Computed values

* GdMg2MnH8 (P-3m1): r2SCAN with spin–orbit coupling magnetic anisotropy constant -1.52 MJ/m³, magnetic anisotropy energy -0.98 meV per magnetic atom
* Fe<sub>2</sub>RhPd<sub>3</sub> (Cmmm): r2SCAN with spin–orbit coupling magnetic anisotropy constant 0.11 MJ/m³, magnetic anisotropy energy 0.029 meV per magnetic atom, magnetic anisotropy field 0.23 T, magnetic hardness parameter 0.31, bound on the energy product 178 kJ/m³
* BaTiIrO6 (P312): r2SCAN with spin–orbit coupling magnetic anisotropy constant 4.63 MJ/m³, magnetic anisotropy energy 3.9 meV per magnetic atom
* LaFe<sub>2</sub>In (Pmma): r2SCAN with spin–orbit coupling magnetic anisotropy constant 0.91 MJ/m³, magnetic anisotropy energy 0.24 meV per magnetic atom, magnetic anisotropy field 3.7 T, magnetic hardness parameter 1.73, bound on the energy product 76 kJ/m³
* Co4As3S5 (R3): r2SCAN with spin–orbit coupling magnetic anisotropy constant 0.10 MJ/m³, magnetic anisotropy energy 0.037 meV per magnetic atom
* MnCoGe (P-62m): r2SCAN with spin–orbit coupling magnetic anisotropy constant -0.42 MJ/m³, magnetic anisotropy energy -0.051 meV per magnetic atom
* SrFe<sub>2</sub>Ga<sub>9</sub> (P6/mmm): r2SCAN with spin–orbit coupling magnetic anisotropy constant 0.050 MJ/m³, magnetic anisotropy energy 0.032 meV per magnetic atom
* Fe<sub>2</sub>Ni<sub>5</sub>Si (Pbam): r2SCAN with spin–orbit coupling magnetic anisotropy constant 0.16 MJ/m³, magnetic anisotropy energy 0.012 meV per magnetic atom, magnetic anisotropy field 0.32 T, magnetic hardness parameter 0.36
* FeNiPt<sub>4</sub> (Cmmm): r2SCAN with spin–orbit coupling magnetic anisotropy constant 1.09 MJ/m³, magnetic anisotropy energy 0.29 meV per magnetic atom, magnetic anisotropy field 3.5 T, magnetic hardness parameter 1.48, bound on the energy product 125 kJ/m³
* ZrCoSn (P-62m): r2SCAN with spin–orbit coupling magnetic anisotropy constant -0.097 MJ/m³, magnetic anisotropy energy -0.048 meV per magnetic atom
* CoN (cobalt mononitride) (F-43m): r2SCAN with spin–orbit coupling magnetic anisotropy constant -0.24 MJ/m³, magnetic anisotropy energy -0.029 meV per magnetic atom
* Y<sub>2</sub>CoZn (P2<sub>1</sub>/m): r2SCAN with spin–orbit coupling magnetic anisotropy constant 0.12 MJ/m³, magnetic anisotropy energy 0.068 meV per magnetic atom
* BaMnGaF<sub>7</sub> (C2/c): r2SCAN with spin–orbit coupling magnetic anisotropy constant 0.0093 MJ/m³, magnetic anisotropy energy 0.0078 meV per magnetic atom
* Cu<sub>6</sub>MnWSe<sub>8</sub> (P-4m2): r2SCAN with spin–orbit coupling magnetic anisotropy constant -0.046 MJ/m³, magnetic anisotropy energy -0.10 meV per magnetic atom
* Ni<sub>3</sub>RhS<sub>6</sub> (R3): r2SCAN with spin–orbit coupling magnetic anisotropy constant -0.083 MJ/m³, magnetic anisotropy energy -0.027 meV per magnetic atom
* CoPd2Pt8 (C2/m): r2SCAN with spin–orbit coupling magnetic anisotropy constant 1.10 MJ/m³, magnetic anisotropy energy 1.1 meV per magnetic atom, magnetic anisotropy field 8.5 T, magnetic hardness parameter 3.59, bound on the energy product 21 kJ/m³
* HfMnSb (Pnma): r2SCAN with spin–orbit coupling magnetic anisotropy constant 0.66 MJ/m³, magnetic anisotropy energy 0.24 meV per magnetic atom
* ordered MnGa<sub>0.5</sub>Al<sub>0.5</sub> (P4/mmm): r2SCAN with spin–orbit coupling magnetic anisotropy constant -0.37 MJ/m³, magnetic anisotropy energy -0.065 meV per magnetic atom
* MgFeGe (P4/nmm): r2SCAN with spin–orbit coupling magnetic anisotropy constant -0.27 MJ/m³, magnetic anisotropy energy -0.080 meV per magnetic atom
* ScCr<sub>2</sub>B<sub>6</sub> (P6/mmm): r2SCAN with spin–orbit coupling magnetic anisotropy constant -0.44 MJ/m³, magnetic anisotropy energy -0.10 meV per magnetic atom
* Hf<sub>5</sub>CoSn<sub>3</sub> (P6<sub>3</sub>/mcm): r2SCAN with spin–orbit coupling magnetic anisotropy constant -0.15 MJ/m³, magnetic anisotropy energy -0.17 meV per magnetic atom
* HfCo3Al2 (P4/mmm): r2SCAN with spin–orbit coupling magnetic anisotropy constant 0.29 MJ/m³, magnetic anisotropy energy 0.047 meV per magnetic atom
* Ni<sub>12</sub>Al<sub>3</sub>Si (P4/mmm): r2SCAN with spin–orbit coupling magnetic anisotropy constant 0.0074 MJ/m³, magnetic anisotropy energy 0.0007 meV per magnetic atom
* MoCr<sub>10</sub>C<sub>3</sub> (Fm-3m): r2SCAN with spin–orbit coupling magnetic anisotropy constant 0.24 MJ/m³, magnetic anisotropy energy 0.024 meV per magnetic atom